Simulation summary

At the DFT-LDA level, WVC₂ (space group Pmm2, #25) shows an atomic volume of 9.6 Å³ per atom.